Calculated properties

With r2SCAN, we obtain for monoclinic LaCuGa [C2/m, monoclinic] a states at the Fermi level of 0.63 per eV per atom. With r2SCAN, we obtain for tetragonal Y2Sc2O [P4/mmm, tetragonal] a states at the Fermi level of 1.04 per eV per atom. Calculations on tetragonal VNi9Ga2 [P4/mmm, tetragonal] with r2SCAN yield a states at the Fermi level of 0.53 per eV per atom. With r2SCAN, we obtain for orthorhombic Ca4Cu3Al [Pmm2, orthorhombic] a states at the Fermi level of 0.62 per eV per atom.